DFT results

We ran LDA on Pca2₁ ZrO2 with 6.25% Gd on cation sites, compensated by vacancies on 1.56% of O sites ((111)-oriented film, ε = +1% (biaxial), one Zr30Gd2O63 special quasirandom structure, monodomain, x1 along the long cell axis, x3 along P referenced to fluorite) (remark: not checked against measurements) and found that its stiffness coefficient C11 is 340 GPa, its stiffness coefficient C22 is 382 GPa, its stiffness coefficient C33 is 382 GPa, its stiffness coefficient C23 is 136 GPa, its stiffness coefficient C13 is 115 GPa and its stiffness coefficient C12 is 149 GPa. When Pca2₁ HfO2 with 18.8% Er on cation sites, compensated by vacancies on 4.69% of O sites (σ = 0, Hf26Er6O61 SQS (one configuration), monodomain, direction 1 = longest axis, direction 3 = +P defined from the fluorite structure) is calculated with r2SCAN+rVV10 (remark: not checked against measurements; the polar phase is strongly distorted), the stiffness coefficient C11 is 349 GPa, the stiffness coefficient C22 is 412 GPa, the stiffness coefficient C33 is 411 GPa, the stiffness coefficient C23 is 138 GPa, the stiffness coefficient C13 is 118 GPa and the stiffness coefficient C12 is 128 GPa.